First-principles data

Formula & Symmetry & System & Theory & E_surf [J m⁻²] \\
\hline
NbFe2AlC2 & P63/mmc & (20-21) surface, no spin & GGA-PBEsol & 2.26 \\
Cu1 Fe1 O5 Sr1 Y1 (112) & No. 129 & - & r2SCAN+U & 0.99 \\
Cs1 F1 Mo1 O3 (001) & No. 100 & - & r2SCAN+rVV10 & 0.41 \\
Rh2O3(II)-type Ga2O3 (100) & - & - & r²SCAN & 1.35 \\
O4 Sr2 (010) & No. 8 & - & r²SCAN & 0.77 \\
Pt1 Rh2 Zr1 (101) & No. 123 & - & r²SCAN & 2.47 \\
Po1 Sn1 (331) & No. 225 & - & r2SCAN+rVV10 & 0.42 \\
NbFeCoGa & F-43m & (111) surface & r²SCAN & 2.42 \\